DFT results

YCu<sub>2</sub>GaGe [P4/nmm, #129] was studied in DFT-r2SCAN, where its unscreened plasma energy of free electrons equals 5.49 eV, its least unscreened plasma energy over polarisations equals 5.20 eV, its lowest plasmon equals 14.90 eV, its sunlight absorbed by an opaque piece equals 40 %, its daylight through a 10 nm film equals 32 % and its width of hyperbolic range equals 0.00 eV.

Within DFT-r2SCAN, SrFeRuGe2 [No. 119] is found to have a field gradient Vzz (Sr) of -4.49 ×10²¹ V/m², a field gradient's asymmetry (Sr) of 0.00, a quadrupole coupling size (Sr) of 33.1 MHz, a highest NQR line (Sr) of 5.52 MHz, a field gradient Vzz (Fe) of -1.07 ×10²¹ V/m² and a field gradient's asymmetry (Fe) of 0.00.

Ni<sub>7</sub>Sb<sub>3</sub> [C2/m, #12] was studied in DFT-r2SCAN, where its plasma frequency equals 3.21 eV, its rms Fermi velocity equals 2.92 ×10⁵ m/s, its resistivity times mean free path equals 15.1 ×10⁻¹⁶ Ω m², its lowest plasma frequency equals 2.64 eV, its highest plasma frequency equals 3.49 eV and its resistivity times mean free path along best axis equals 12.5 ×10⁻¹⁶ Ω m².

Eu<sub>4</sub>Cd<sub>2</sub>TlPb [P4/mmm, #123] was studied in DFT-r2SCAN, where its electrons per atom (filled shells, Eu 5d) equals 1.6, its band centre from the Fermi level (filled shells, Eu 5d) equals -2.15 eV, its electrons per atom (filled shells, Eu 4f) equals 6.9, its band centre from the Fermi level (filled shells, Eu 4f) equals -0.39 eV, its electrons per atom (filled shells, Cd 4d) equals 9.9 and its band centre from the Fermi level (filled shells, Cd 4d) equals -9.12 eV.

Gd<sub>3</sub>CuSnS<sub>7</sub> [P6<sub>3</sub>, #173] was studied in r²SCAN shifted to the HSE06 gap, where its refractive index at 589 nm (across c) equals 2.82 and its refractive index at 589 nm (along c) equals 2.77.

Within DFT-HSE06, K<sub>2</sub>FeBr<sub>4</sub> [P-1, #2] is found to have a theoretical band gap of 3.62 eV.

SrYIn [P4/nmm, #129] was studied in DFT-r2SCAN, where its mean Bader charge (Sr) equals 1.28 e, its mean Bader charge (Y) equals 1.35 e and its mean Bader charge (In) equals -2.63 e.

Within r²SCAN+U, La2CoRuO8 [P-1] is found to have a nearest neighbours (Ru–O) of 1.77 Å, a nearest neighbours (Co–O) of 1.83 Å and a nearest neighbours (La–O) of 2.42 Å.

C<sub>15</sub>H<sub>16</sub>Cl<sub>4</sub>S<sub>2</sub>Sn [C2/c, #15] was studied in r²SCAN+rVV10, where its electron density of states mass equals 1.4 m_e, its effective density of conduction states at 300 K equals 4.2e+19 per cm³, its distance to the next conduction band equals 0.07 eV, its hole mass equals 1.4 m_e, its hole density of states mass equals 2.5 m_e and its effective density of valence states at 300 K equals 9.9e+19 per cm³.

Nb<sub>6</sub>ZnIn [Cmmm, #65] was studied in DFT-r2SCAN, where its field gradient Vzz (Zn) equals -1.17 ×10²¹ V/m², its field gradient's asymmetry (Zn) equals 0.69, its quadrupole coupling size (Zn) equals 3.46 MHz, its highest NQR line (Zn) equals 0.964 MHz, its field gradient Vzz (In) equals -3.42 ×10²¹ V/m² and its field gradient's asymmetry (In) equals 0.41.

TiTa5C6 [C2/m] was studied in DFT-r2SCAN, where its interband ε2 (3 eV) equals 6.9 and its interband ε2 (5 eV) equals 12.

C12H26Cl4N2O2Pt [P-1] was studied in r²SCAN+rVV10, where its electron density of states mass equals 8.8 m_e, its effective density of conduction states at 300 K equals 6.5e+20 per cm³, its distance to the next conduction band equals 0.75 eV, its hole mass equals 5.9 m_e, its hole density of states mass equals 9.6 m_e and its effective density of valence states at 300 K equals 7.4e+20 per cm³.

Zr<sub>3</sub>Pd<sub>2</sub>In<sub>3</sub> [P-62m, #189] was studied in DFT-r2SCAN, where its states at the Fermi level per eV per atom of its element (Zr 4d) equals 1.25, its states at the Fermi level per eV per atom of its element (Pd 4d) equals 0.33, its states at the Fermi level per eV per atom of its element (In 5s) equals 0.037 and its states at the Fermi level per eV per atom of its element (In 5p) equals 0.21.

CoNiAs<sub>4</sub> [P2/m, #10] was studied in DFT-r2SCAN, where its shear modulus equals 86.5 GPa, its Young's modulus equals 213 GPa, its Poisson ratio equals 0.23, its density equals 7.29 g/cm³, its hydrostatic bulk modulus equals 132 GPa and its universal anisotropy index equals 1.1.

La<sub>6</sub>SiSb<sub>2</sub>S<sub>3</sub> [C2/m, #12] was studied in r²SCAN+rVV10, where its formation energy equals -1.84 eV per atom.

Within DFT-r2SCAN, CaZn<sub>2</sub>GaAl [Imm2, #44] is found to have an elastic constant (C11) of 116 GPa, an elastic constant (C12) of 24.4 GPa, an elastic constant (C13) of 55.1 GPa, an elastic constant (C22) of 114 GPa, an elastic constant (C23) of 55.2 GPa and an elastic constant (C33) of 108 GPa.